Within r²SCAN, YFe2BeSi in I4mm is found to have a shear modulus of 50 GPa and a modulus of elasticity of 130 GPa.
ScHf4CoPd14 in P4/m was studied in PBEsol, where its shear modulus equals 97 GPa and its modulus of elasticity equals 250 GPa.
VPd2 in Immm was studied in r²SCAN, where its shear modulus equals 78 GPa and its modulus of elasticity equals 203 GPa.
Mn2NiGe in I-4m2, No. 119 was studied in r²SCAN, where its shear modulus equals 39 GPa and its modulus of elasticity equals 105 GPa.
Within r2SCAN+U, CrSbO4 (chromium antimonate) in Pna21, No. 33 is found to have a shear modulus of 116 GPa and a modulus of elasticity of 295 GPa.
Within r2SCAN+U+rVV10, Rb7Mn2I11 in C2, No. 5 is found to have a shear modulus of 6 GPa and a modulus of elasticity of 15 GPa.
Within r²SCAN, beta-LiAsSe2 is found to have a shear modulus of 15 GPa and a modulus of elasticity of 38 GPa.
Within r²SCAN, LaNiO2 in P4/mmm is found to have a shear modulus of 73 GPa and a modulus of elasticity of 190 GPa.